Computed values

According to EV93, the neutral Al_Co defect (site 3 of 3) in Co5PtAl6 (Cmmm, No. 65) (supercell size: 36 atoms) has a DOS near E_F (about ±0.4 eV) of 0.410 states/eV per atom, a spin polarization near E_F of 31.38 %, a net spin magnetization integrated over the cell of 6.066 Bohr magnetons and a largest atomic spin magnetic moment of 0.626 Bohr magnetons.
At the DFT (LDA) level, Mg2La3Ag (P4/mmm) shows a DOS near E_F (about ±0.2 eV) of 1.094 states/eV per atom.